We ran PBEsol on CdRhTe (space group F-43m) and found that its bulk modulus is 109 GPa.